Calculated properties

Formula & System & Method & Remark & ¹⁷O quadrupolar coupling constant C_Q [MHz] \\
\hline
indium zinc oxide (amorphous, 2 In per 1 Zn) & O atom (bonded to 3 In and 1 Zn; to 4 In and 1 Zn without the defect; 4.00 Å from the defect) at an O vacancy holding two H (charge +2; as one H on metal and a hydroxyl; the missing O was bonded to 2 In and 2 Zn; nearest metals Zn at 2.2 Å, In at 2.2 Å, Zn at 2.3 Å, In at 2.6 Å and In at 2.9 Å) & LAK on r2SCAN geometries & such values missed their lab check; a learned potential made the glass; includes a lasting rearrangement of the glass & -1.46 \\